DFT results

- VPd2Pt8 (C2/m): DFT (r2SCAN) μ_V -0.60 μB, μ_Pd 0.06 μB